We ran r²SCAN on HSE06 geometries on C on As's site next to a vacancy of As in zinc-blende GaAs (F-43m) (charge +1, spin 1/2, about Cs symmetry, nucleus: Ga with 4 As at 2.45 to 2.48 Å, 4.0 Å from the atom with the most spin, mean of 2 alike) (remark: this charge is never the stable one; the isotropic part lacks core polarization; in a test radical the isotropic part was over 25% off the all-electron value) and found that its gallium-69 contact hyperfine constant is 59.9 MHz and its ⁶⁹Ga anisotropic hyperfine parameter b (A∥ = a + 2b) is 3.96 MHz.
When Sn diffusion via vacancies in HfN (Fm-3m, No. 225) (Hf-site substitutional–vacancy pair, vacancy also on the Hf site) is calculated with RPBE on r²SCAN geometries (remark: not checked against measurements), the vacancy–solute binding energy, positive for attraction is 0.13 eV.
When Mo_W in freestanding 1L WS2 (2H phase, biaxial strain ε = +4%) is calculated with r²SCAN+rVV10 (remark: a lower bound, as the guest's own compounds aren't counted; not checked against measurements), the formation energy of the neutral defect under W-rich conditions, with μ_Mo referenced to bcc Mo is -0.28 eV and the formation energy of the neutral defect under S-rich conditions, with μ_Mo referenced to bcc Mo is -2.67 eV.
We ran HISS on a V_Al-Zn_Al pair in AlN (net magnetization 3 μB (q = -1), 2 μB (q = -2)) (remark: the spin is unsure; the pair isn't bound at some charges; such values missed their lab check) and found that its Franck–Condon relaxation energy in charge state -1 after a vertical transition from charge state -2 is 0.80 eV, its Huang-Rhys parameter for charge state -1, from the relaxed geometry of charge state -2 is 12, its ħΩ (charge -1, -1/-2 configuration coordinate) is 60 meV, its Franck–Condon relaxation energy in charge state -2 after a vertical transition from charge state -1 is 0.85 eV, its Huang-Rhys parameter for charge state -2, from the relaxed geometry of charge state -1 is 12 and its ħΩ (charge -2, -1/-2 configuration coordinate) is 63 meV.
We ran rev-vdW-DF2 on r²SCAN+rVV10 geometries on one C atom on free-standing graphene with a divacancy whose 4 rim atoms are replaced by N and O in turn (remark: barely checked against measurements; a lower state that displaces an atom of the sheet isn't counted) and found that its binding energy E_b at the lowest-energy site (with respect to the isolated atom, positive for binding) is 3.21 eV and its energy relative to an adatom on the pristine sheet, at its deepest site is -1.87 eV.
When an ordered monolayer of the amine C6H7N (R-NH2 → RNH2*, R = phenyl) on clean platinum (111) surface (3.75 molecules/nm², 1 per cell) is calculated with rev-vdW-DF2 (remark: this kind of calculation missed its lab check; such changes were mostly too negative), the ΔΦ is -2.68 eV.
We ran LAK on r²SCAN geometries on an O atom (bonded to 3 In and 1 Zn; 3.53 Å from the defect) at an O vacancy holding one H (charge +1; as H on metal; the missing O was bonded to 1 Ga and 3 Zn; nearest metals Ga at 1.8 Å, Zn at 2.1 Å, Zn at 2.4 Å, Zn at 2.5 Å and In at 3.2 Å) in In-Ga-Zn oxide (amorphous, 3:2:1 metal atomic ratio) (remark: such values missed their lab check; a learned potential made the glass) and found that its NQCC C_Q for ¹⁷O is 1.61 MHz.
When an O atom (of a hydroxyl; neighbours Zn at 1.94 Å (which has 4 O), Zn at 2.03 Å (4 O), Zn at 2.26 Å (4 O); H at 0.983 Å; 0.98 Å from the defect) at interstitial H (charge +1; as a hydroxyl; nearest metals Zn at 2.2 Å, Zn at 2.4 Å, Zn at 2.4 Å, Zn at 2.7 Å and In at 2.7 Å) in a-InZnO (In:Zn = 1:5) (1 eV broadening applied, energy calibrant: measured ZnO peak) is calculated with r²SCAN with a full core hole (remark: such values missed their lab check; a learned potential made the glass; includes a lasting rearrangement of the glass), the O K-edge absorption onset at a cross section of 0.25 Mb is 533.24 eV, the O K-edge XAS centroid (528–548 eV) is 539.48 eV, the E_peak (O K-edge XAS, peak 1 of 3) is 537.3 eV, the E_peak (O K-edge XAS, 2nd of 3 peaks) is 538.6 eV and the photon energy at the 3rd of 3 O K-edge absorption maxima is 542.0 eV.
We ran DD-PBE0 on HSE06 geometries on a Si_C-Mg_Si pair in 4H-SiC (4H polytype, charge +3, spin 1/2, on the quasi-cubic site of C and the quasi-cubic site of Si, about Cs symmetry, nucleus: Si with 4 C at 1.88 to 1.93 Å, 2.93 Å from the atom with the most spin) (remark: the isotropic part lacks core polarization) and found that its ²⁹Si isotropic hyperfine coupling constant is -20.9 MHz and its ²⁹Si anisotropic HFCC A_aniso (A∥ = A_iso + 2A_aniso) is -1.80 MHz.
When the reaction Ta(CH3)2(NH)Cl2* → Ta(CH3)(NH)Cl2* + CH3* on N-terminated ε-TaN(10-11) is calculated with optB88-vdW//rev-vdW-DF2 (remark: this method puts whole depositions too far uphill), the ΔE_rxn (species adsorbed separately) is -1.25 eV.
We ran HISS on a nitrogen dangling bond with two Si neighbours and one Ga neighbour plus an added F atom, near the interface of Si3N4 grown on the polar faces of GaN (1.3 Å deep in a-Si3N4 on Ga-face GaN (0001), interface 1) (remark: one site in one model; the site was built around H, so may be tight; a lower structure may be missing; the passivant also bonds to other atoms; not checked against measurements) and found that its energy released on binding a free F atom when E_F lies at the top of the GaN valence band is 0.57 eV.
We ran DD-PBE0 on the Cl-for-O substitution in amorphous Ga-Zn oxide with 1 Ga to every 1 Zn (E_F at the conduction band edge, referenced to half the total energies of Cl2 and O2) (remark: a learned potential made the glass; not checked against measurements) and found that its standard deviation of the formation energy over sites, charge state +1 is 0.33 eV.
When an In atom (bonded to 5 O; to 6 O without the defect; 3.18 Å from the defect) at an O vacancy holding two H (charge +2; as one H on metal and a hydroxyl; the missing O was bonded to 3 In and 1 Zn; nearest metals Zn at 1.8 Å, In at 2.2 Å, In at 2.3 Å, In at 2.8 Å and In at 3.0 Å) in a-InZnO (In:Zn = 1:1) is calculated with HSE06 on r²SCAN geometries (remark: such values missed their lab check, which had only other elements; a learned potential made the glass), the ¹¹⁵In NQCC (C_Q) is 183 MHz.
When the etch step (*Si)(*SiH)2Si(OCH3) + HF(g) → (*Si)(*SiH)SiF(OCH3) + *SiH2 (HF breaking the Si-Si chain bond) on Si(110), with one H on each top Si atom (1.25 nm² cell) is calculated with r²SCAN+rVV10 (remark: not checked against measurements), the binding energy of the reactant to the surface (negative if bound) is -0.38 eV and the reaction energy ΔE_r (product relative to isolated reactants) is -0.29 eV.
When the etch step CHF3(g) → CF2 (near the surface, with no covalent bond to it) + F (on 1 Al) + H (on 1 O) (CHF3 breaking its C-F bond) on bare amorphous Al2O3 (1.11 nm² cell) is calculated with HSE06-D3(BJ)//r²SCAN+rVV10 (remark: not checked against measurements; one patch of a glass that a learned potential made; other bonds change too), the activation barrier relative to the adsorbed reactants is 0.69 eV, the transition state energy E_TS referenced to the free reactants is 0.17 eV and the energy barrier for the reverse reaction is 0.34 eV.
We ran r²SCAN+rVV10 on the ligand transfer F* + SiCl2(CH3)2 → Cl* + SiFCl(CH3)2, which hands Cl to a top Pb atom (originally bonded to 7 F) on β-PbF2(111) surface (1.35 nm² supercell) (remark: this method missed its lab check on barriers; a barrierless path may exist; a lower path may exist; a more strongly bound state lies off this path) and found that its E_a,overall (largest rise from any state to a later one, incl. desorption) is 0.21 eV.
When an O atom (bonded to 2 In and 1 Zn at 1.93 to 2.14 Å) in In-Ga-Zn oxide (amorphous, 2:1:3 metal atomic ratio) (pristine structure from quench run 3) is calculated with LAK on r²SCAN geometries (remark: such values missed their lab check; a learned potential made the glass), the NQCC C_Q for ¹⁷O is 4.41 MHz.
We ran RPBE//rev-vdW-DF2 on Si-terminated hexagonal MoSi2(10-11) with adsorbed SiH3CH3 (remark: the same calculation in rev-vdW-DF2 missed its lab check) and found that its adsorption energy ΔE_ads (exothermic negative) is 0.15 eV and its ΔE_f (vs. CH4(g), SiH4(g), H2(g)) is 0.47 eV.
When H interstitial in amorphous In-Zn-O (In:Zn = 1:2) (structure 7, 156 atoms per cell) is calculated with r²SCAN + transition-state theory (remark: a learned potential made the glass; not checked against measurements), the H/D isotope effect on diffusivity (D_H/D_D) at 100 °C is 1.5, the H/D isotope effect on diffusivity (D_H/D_D) at 200 °C is 1.4, the H/D isotope effect on diffusivity (D_H/D_D) at 300 °C is 1.4 and the H/D isotope effect on diffusivity (D_H/D_D) at 400 °C is 1.4.
We ran ωB97X-D3(BJ) on the gas-phase protolysis ScCp2Cl + CH3OH → Sc(CH3O)CpCl + CpH and found that its newly formed Sc–O bond distance in product 1 is 1.85 Å, its Sc–O Mayer bond order in the first product (new bond) is 0.97, its Hirshfeld charge of Sc in the first product is 0.59 e, its length of the new hydrogen–carbon bond in the second reaction product is 1.11 Å and its Mayer bond order of the second product's new hydrogen–carbon bond is 0.92.
We ran HSE on a V_N–H complex near the Al2O3/Al0.25Ga0.75N(0001) interface (1.5 Å deep in Al0.25Ga0.75N, interface 1, Ga-face (0001) Al0.25Ga0.75N/Al2O3) (remark: one site in one model; the passivant doesn't stay bonded at the defect; its depth differs with its charge) and found that its total spin magnetization in charge state +2 is 0.00 Bohr magnetons, its H–O bond length, the shortest bond of the H atom, in charge state +2 is 1.006 Å and its partial charge of the hydrogen atom from intrinsic atomic orbitals, charge state +2 is 0.38 e.
When an O atom (bonded to 1 In, 1 Ga and 1 Zn; 2.08 Å from the defect) at interstitial H (charge +1; as a hydroxyl; nearest metals Ga at 2.3 Å, Zn at 2.5 Å, In at 2.6 Å, Ga at 3.0 Å and In at 3.2 Å) in In-Ga-Zn oxide (amorphous, 2:3:1 metal atomic ratio) is calculated with r²SCAN (remark: such values missed their lab check; a learned potential made the glass), the NQCC C_Q for ¹⁷O is -4.32 MHz and the quadrupolar asymmetry parameter η_Q is 0.73.
When a Mg_Zn-Cu_Zn pair in ZnO (charge +1, spin 1, about C1 symmetry, nucleus: Mg with 4 O at 1.95 to 1.97 Å, part of the defect, 3.29 Å from the atom with the most spin) is calculated with r²SCAN on HSE06 geometries, the C_Q(²⁵Mg) is 2.66 MHz and the net spin within the atom's Voronoi cell is -0.001 electrons.
We ran LAK on r²SCAN geometries on an In atom (bonded to 6 O; 3.31 Å from the defect) at interstitial H (charge -1; as H on metal; nearest metals Ga at 1.7 Å, In at 1.9 Å, Ga at 3.0 Å, Ga at 3.3 Å and In at 3.3 Å) in a-InGaO (In:Ga = 1:2) (remark: such values missed their lab check, which had only other elements; a learned potential made the glass; usually not the lowest form at this charge) and found that its ¹¹⁵In NQCC (C_Q) is -298 MHz.
When an ordered monolayer of the thiol C8H18S (R-SH → RS* + ½ H2, R = octyl) on clean aluminum (111) surface (3.63 molecules/nm², 1 per cell) is calculated with optB88-vdW on rev-vdW-DF2 geometries (remark: not checked against measurements; a thicker slab binds a little more weakly), the per-molecule reaction energy ΔE_r (from the uncoated surface and gaseous reactant, ΔE_r < 0 favorable) is -2.13 eV.
When the reaction Si3H8(g) → Si3H7* + H* (dissociative adsorption) at the two atoms of one dimer (bare Ge and bare Ge) on H-terminated Ge(001)-(2×1) except at the reaction site (2.56 nm² supercell) is calculated with transition-state theory on HSE06-D3(BJ)//r²SCAN+rVV10 (remark: r2SCAN+rVV10 missed its lab check on barriers), the base-10 logarithm of the per-site rate (s⁻¹, per free site) of barrier crossing from the gas at 1 Torr and 300 °C is 2.9, the base-10 logarithm of the per-site rate (s⁻¹, per free site) of barrier crossing from the gas at 1 Torr and 400 °C is 2.5, the base-10 logarithm of the per-site rate (s⁻¹, per free site) of barrier crossing from the gas at 1 Torr and 500 °C is 2.2, the lg(k/s⁻¹), adsorbed state → TS, at 300 °C is 8.1, the lg(k/s⁻¹), adsorbed state → TS, at 400 °C is 8.6 and the lg(k/s⁻¹), adsorbed state → TS, at 500 °C is 9.1.
When the first transition state in the aqueous cleavage of the Si-N bond of Si(SiH3)(NH2)2-NHSiH3 (a cluster model of silicon-rich nitride) by HF with H3O⁺ (3 further explicit waters, etchant at 1 mol/L, its parts already together, associative path; at this point: Si-O forms) is calculated with ωB97M-V/SMD//B3LYP-D4, the Wiberg bond index of the Si–N bond to the leaving group is 0.90, the IAO net charge q(Si) of the central atom is 1.31 e, the IAO partial charge of the leaving nitrogen atom is -1.16 e and the Si-O WBO (bond being formed) is 0.14.
We ran HSE06+D3(BJ) on the hydrogen interstitial (H_i) in the vicinity of the monolayer MoS2/a-SiO2 interface (amorphous SiO2 layer, 5.1 Å away from interface 2, bonded to 1 oxygen when the charge is +1 and to 1 silicon when it is -1) (remark: one site in one model; this method missed its lab check) and found that its Fermi contact coupling of 1H at the atom carrying the most spin, charge state 0 is 1461.0 MHz.
When the band of the bend of CH bonded to two C and Ru (mixed with the rock of CH2 bonded to two C; the 4th highest in wavenumber of 5 such; 8 modes per cell) at the reacting site after the step Ru(EtCp)2 → C14H17Ru* + H* (Ru(EtCp)2 dissociates at a C-H bond of an ethyl's CH3) on bare Ir(111) (1.0 nm² cell) is calculated with GGA-PBEsol (remark: such values missed their lab check in r2SCAN+rVV10; the product may have lower forms), the intensity-weighted centroid of the harmonic frequencies is 865 cm⁻¹.
We ran HISS + transition-state theory with r²SCAN prefactors on H interstitial in 10:1:1 (In:Ga:Zn) amorphous In-Ga-Zn oxide (mean value over the sites) (remark: a learned potential made the glass; not checked against measurements) and found that its log10 of the proton hop rate (s⁻¹) to another O, lowest-barrier hop, charge state +1, 100 °C is 3.2.
We ran HSE06 ΔSCF on r²SCAN+rVV10 geometries on a surface Zr atom (bonded to 6 O, and to O of the adsorbate; 1.2 Å below the adsorbate-free surface's top heavy atom) beside reacted SiMe3(OH) (split into C3H9OSi (on Zr) and H (on O)) on bare monoclinic ZrO2(-111) (coverage 0.75 per nm²) (remark: its lab check passed, but had no case like this; its calibration, in a metal, may not carry over; other products may be lower; less sure for a transition metal in a compound) and found that its Zr 3d5/2 binding energy (referenced to the vacuum level of the adsorbate-free surface, calibrated to one measured line) is 186.52 eV.
When the product complex of the gas-phase ligand exchange MoO2(acac)2 + SiH(CH3)3 → MoH(O)2(acac) + Si(CH3)3(OC(CH3)(CHC(CH3)(O))) (singlet; acac: acetylacetonate) is calculated with PW6B95-D3(BJ)//ωB97X-D3(BJ) (remark: not checked against measurements), the H − H(separated reactants) at 298 K is -0.3 kJ mol⁻¹.